DFT results

HgICl (space group Pmc21) was studied in r2SCAN+rVV10, where its formation energy from the elements equals -0.55 eV atom⁻¹.

Within DFT-r2SCAN, Li₄(BH₄)Cl₃ (space group #36) is found to have a formation energy from the elements of -1.21 eV atom⁻¹.

Li₂SrSiS₄ (space group #121) was studied in DFT-r2SCAN, where its formation energy from the elements equals -1.58 eV atom⁻¹.

LiLaSn (space group P63mc) was studied in DFT-r2SCAN, where its formation energy from the elements equals -0.79 eV atom⁻¹.

Within DFT-r2SCAN, Ca₂Pd₂In (space group #15) is found to have a formation energy from the elements of -0.77 eV atom⁻¹.

Within DFT-r2SCAN, CaMgGe₂O₆ (space group #146) is found to have a formation energy from the elements of -2.38 eV atom⁻¹.

Sr₃Cu₂Si₄ (space group #189) was studied in r2SCAN+rVV10, where its formation energy from the elements equals -0.50 eV atom⁻¹.

Ni₂PdB (space group #62) (no spin) was studied in DFT-r2SCAN, where its formation energy from the elements equals -0.21 eV atom⁻¹.

Within r2SCAN+rVV10, TiBr₂Cl₄ (space group #1) is found to have a formation energy from the elements of -1.31 eV atom⁻¹.

Within r2SCAN+rVV10, CsGeI3 (space group Cmc21) is found to have a formation energy from the elements of -0.93 eV atom⁻¹.

Within DFT-r2SCAN, LiMnP (space group #129) is found to have a formation energy from the elements of -0.77 eV atom⁻¹.

Within r2SCAN+rVV10, NbOBr3 (space group P-421m) is found to have a formation energy from the elements of -1.57 eV atom⁻¹. In the lab, NbOBr3 (phase not stated) shows a formation enthalpy of -1.555 eV/atom (298 K).

Mg₂FeRuB₂ (space group #22) was studied in DFT-r2SCAN, where its formation energy from the elements equals -0.07 eV atom⁻¹.

Within rev-vdW-DF2, lithium cyanamide (space group #139) is found to have a formation energy from the elements of -0.75 eV atom⁻¹.

Within DFT-r2SCAN, SrPdAl₂ (space group #63) is found to have a formation energy from the elements of -0.66 eV atom⁻¹.

Within r2SCAN+rVV10, HfGeSb2Te6 (space group Cm) is found to have a formation energy from the elements of -0.34 eV atom⁻¹.

Within DFT (LDA), Pd2TeSe6 (space group R-3) is found to have a formation energy from the elements of -0.23 eV atom⁻¹.

Within DFT-r2SCAN, ThAuSi (space group #109) is found to have a formation energy from the elements of -0.85 eV atom⁻¹.

Within optB86b-vdW, wurtzite ammonium fluoride is found to have a formation energy from the elements of -0.91 eV atom⁻¹. In the lab, it shows a formation enthalpy of -464 kJ/mol (solid, 298 K).

Pd₃TlInSe₂ (space group #166) was studied in DFT-PBE, where its formation energy from the elements equals -0.39 eV atom⁻¹.

Ba₃FeN₃ (space group #176) was studied in r2SCAN+rVV10, where its formation energy from the elements equals -0.80 eV atom⁻¹.

Li₂MgH₄ (space group #139) was studied in DFT-r2SCAN, where its formation energy from the elements equals -0.35 eV atom⁻¹.

NaZnAs (space group P63/mmc) was studied in DFT-r2SCAN, where its formation energy from the elements equals -0.54 eV atom⁻¹.

Ag₄PbSI₄ (space group #156) was studied in DFT-r2SCAN, where its formation energy from the elements equals -0.35 eV atom⁻¹.

Within DFT-r2SCAN, boron thiophosphate (space group #82) is found to have a formation energy from the elements of -0.35 eV atom⁻¹.

Within r2SCAN+rVV10, BaZnSb₈ (space group #129) is found to have a formation energy from the elements of -0.24 eV atom⁻¹.

Rb2Na3Mg2Sb6 (space group P4mm) was studied in DFT-r2SCAN, where its formation energy from the elements equals -0.48 eV atom⁻¹.

Ba2ZrN2Cl2 (space group I4/mmm) was studied in r2SCAN+rVV10, where its formation energy from the elements equals -2.06 eV atom⁻¹.

Within DFT-r2SCAN, TcSiP (space group #8) is found to have a formation energy from the elements of -0.52 eV atom⁻¹.

potassium pentafluorotellurate (space group #57) was studied in DFT-r2SCAN, where its formation energy from the elements equals -2.58 eV atom⁻¹.

Within DFT-r2SCAN, Bi₂GaReO₈ (space group #38) is found to have a formation energy from the elements of -1.60 eV atom⁻¹.

SrGa₃ (space group #141) was studied in r2SCAN+rVV10, where its formation energy from the elements equals -0.53 eV atom⁻¹.